{"compound": "BaAl3Si", "space_group": "I4mm", "method": "the RPA on formation and cohesion (on r²SCAN's orbitals)", "formation energy by the RPA [eV per atom]": -0.31, "cohesive energy by the RPA [eV per atom]": 3.49}